Computed values

DFT (PBEsol) predicts that an intermetallic Co2Ni2Cu3(0001) slab in R-3m (14.3 Å film) has a vacuum work function of 5.00 eV.
r²SCAN+D3(BJ) gives a sheet of VPtS4 in C2/m (2 layers) a vacuum work function of 6.17 eV.
hybrid DFT (HSE06) predicts that the (100) surface of WMo in P4/nmm (4.4 Å film) has a vacuum work function of 4.55 eV.
DFT (r2SCAN) predicts that an intermetallic CoNi(1 0 0) slab in Pnma (8.5 Å film) has a vacuum work function of 4.76 eV.